PBE+D3(BJ) run on AlGaP₂ (P3m1), uniaxial strain ε = +0.5% along [0001] finished: mean atomic volume = 20.3 A^3/atom
MACE-MPA-0 (machine-learned potential) run on Al₂CoLi (Fm3̄m) finished: min. optical phonon freq. at Γ (imag. as negative) = 172.7 cm^-1
HSE03 run on AgFeF4 (Cmmm) finished: magnetic moment per atom = 0.00 Bohr magnetons per atom
LDA+SOC run on Au₂NdGe₂ (I4/mmm), at the lattice parameters of NdAu₂Si₂ finished: electronic DOS in a window of about ±0.2 eV centered on the Fermi energy = 2.548 states/eV per atom, maximum site-projected spin moment = 3.221 μB